## Mo3Ni2O8 in P6_3mc, No. 186, Bi replacing Ni (Bi_Ni) (6-fold site), 1 of 4 replaced
DFT-PBEsol results
M_tot per cell: 5 Bohr magnetons

## Cd3Zn4S7 in Cm, neutral Cd vacancy (site 1 of 3), 28-atom cell
hybrid DFT (HSE06) results
calculated largest spacing between adjacent energy levels near the Fermi level: 2.614 eV
calculated E_gap (HOMO-LUMO): 0.000 eV

## GaNiSc2, (110) surface slab, ~9 Å thick, indexed on the ordered crystal's axes
vdW-DF-cx results
DOS near EF (about ±0.2 eV): 0.821 states/eV per atom

## (010)-oriented FeYbGe surface in C2/m, No. 12, film thickness 6.1 Å
DFT-PBEsol results
specific surface energy: 1.5 J/m2